{"formula": "N_O in amorphous Ga-Zn oxide (Ga:Zn = 2:1)", "xc": "r²SCAN", "remark": "a learned potential made the glass; not checked against measurements, and a related check on crystals missed", "standard deviation among sites of the thermodynamic charge transition level (+1/-1) [eV]": 0.22, "standard deviation of ε(+1/-1) − E_VBM across sites [eV]": 0.30}